Computed values

When Rh_i in amorphous GeS2 (q = -1, E_F = E_g/2 above the VBM, average of the lowest-energy sites of all cells) is calculated with DD-PBE0 on r2SCAN geometries (remark: not checked against measurements; a learned potential made the glass; the guest binds to a flaw of the glass in some cells), the solution energy (against a free Rh atom) is -4.99 eV.